Computed values

orthorhombic CaIr₂B₂ (calcium iridium boride) (space group Fddd), (010) surface plane, 4.6 Å thin film by LDA (remark: doubtful) -> DOS within ~0.2 eV of E_F 0.366 states/eV per atom
tetragonal Hf-Pd-Au compound HfPd₂Au (space group P4/mmm), (110) surface plane, 7.3 Å thin film by BLYP -> DOS within ~0.2 eV of E_F 0.422 states/eV per atom
MoPd2Au2 (space group P-3m1) by HSE06 -> DOS within ~0.2 eV of E_F 0.627 states/eV per atom
orthorhombic La₂NiGaSi₂ (lanthanum nickel gallium silicide) (space group Imm2) by PBEsol -> DOS within ~0.2 eV of E_F 0.699 states/eV per atom
cubic Y-Pd-Ga compound Y₂PdGa (space group Fm-3m), (110) surface plane, 9.9 Å thin film by PBEsol -> DOS within ~0.2 eV of E_F 0.578 states/eV per atom
orthorhombic Ti₂BN (space group Cmcm) by HSE12s -> DOS within ~0.2 eV of E_F 0.263 states/eV per atom
WSeTe (space group C2/m), sheet, 2 layers by HSE06+D3(BJ) -> DOS within ~0.2 eV of E_F 0.181 states/eV per atom
La9Ga4 (space group I4/m), (110) surface, 8.6 Å film by HSE06 -> DOS within ~0.2 eV of E_F 0.688 states/eV per atom
monoclinic Sr-In-Bi compound Sr₂In₃Bi₂ (space group C2/m), (110) surface plane, 14.2 Å thin film by optB88-vdW -> DOS within ~0.2 eV of E_F 0.383 states/eV per atom
Y2PtAg (space group P4/mmm), (110) surface, 5.0 Å film by HSEsol (remark: doubtful) -> DOS within ~0.2 eV of E_F 0.740 states/eV per atom
tetragonal Hf-Nb-Fe compound Hf₅NbFe₄ (space group P4/mmm) by HSE06 (remark: doubtful) -> DOS within ~0.2 eV of E_F 0.267 states/eV per atom
Rh8Cu (space group I4/mmm), (110) surface, 11.3 Å film by r2SCAN+SOC -> DOS within ~0.2 eV of E_F 1.591 states/eV per atom
La2YSc (space group R3m) by BLYP -> DOS within ~0.2 eV of E_F 1.557 states/eV per atom, Fermi-surface average of v_F 2.152 10⁵ m/s
monoclinic Y-Ir compound YIr₃ (space group C2/m), (100) surface plane, 12.9 Å thin film by optPBE-vdW -> DOS within ~0.2 eV of E_F 0.968 states/eV per atom
trigonal SrAgCu₂Sb₂ (strontium silver copper antimonide) (space group P-3m1), (10-10) surface plane, 7.6 Å thin film by SOGGA -> DOS within ~0.2 eV of E_F 0.444 states/eV per atom
tetragonal Ag-In-Sn compound AgInSn₂ (space group P4/mmm), (110) surface plane, 9.3 Å thin film by r²SCAN -> DOS within ~0.2 eV of E_F 0.421 states/eV per atom
Hf4SiP (space group P4/mcc), (101) surface, 6.0 Å film by HSE06 -> DOS within ~0.2 eV of E_F 0.445 states/eV per atom
tetragonal Mg-Ti-Nb compound MgTi₂Nb (space group P4/mmm) by LDA -> DOS within ~0.2 eV of E_F 1.299 states/eV per atom, Fermi-surface average of v_F 2.604 10⁵ m/s
AuCu3-type Tl₃Y, (111) surface plane, 8.1 Å thin film by PBEsol (remark: doubtful) -> DOS within ~0.2 eV of E_F 0.677 states/eV per atom
ScTiGe₄ (scandium titanium germanide), (010) slab, film thickness ~9 Å, plane indexed on the ordered lattice by optB88-vdW -> DOS within ~0.2 eV of E_F 0.668 states/eV per atom
rhombohedral ordered HfAs₀.₅P₀.₅ (space group R3m), (11-20) surface plane, 5.5 Å thin film by HSE06 -> DOS within ~0.2 eV of E_F 0.339 states/eV per atom
tetragonal Hf-Zn compound Hf₅Zn (space group P4/mmm), (110) surface plane, 8.9 Å thin film by HSE03 -> DOS within ~0.2 eV of E_F 1.069 states/eV per atom
tetragonal Ca-Pd-Au compound CaPd₂Au₄ (space group I4/mmm), (101) surface plane, 12.7 Å thin film by LDA (remark: doubtful) -> DOS within ~0.2 eV of E_F 0.336 states/eV per atom
CoCu3Al4 (space group P4/mmm), (110) surface, 10.3 Å film by HSE06 -> DOS within ~0.2 eV of E_F 0.226 states/eV per atom, spin polarisation near the Fermi level -2.39 %, largest atomic spin magnetic moment 1.645 Bohr magnetons